DFT results

HSE06 on r2SCAN geometries gives an In atom (with a share of the trapped electrons; neighbours O at 2.08, 2.11 and 2.27 Å; nearest metal Ga at 2.65 Å; 1.47 Å from the defect) at an O vacancy holding one H (charge -1; as H on metal; the missing O was bonded to 1 In and 2 Ga; nearest metals In at 1.5 Å, Ga at 1.7 Å, Ga at 2.7 Å, Ga at 3.5 Å and In at 3.7 Å) in amorphous In-Ga oxide (In:Ga = 1:1) (remark: such values missed their lab check, which had only other elements; a learned potential made the glass; metals trap two of the electrons, and in HSE06 such forms are almost never as stable as charge +1) a ¹¹⁵In quadrupolar coupling constant C_Q of -446 MHz and an asymmetry η$_Q$ of the quadrupole coupling tensor of 0.82.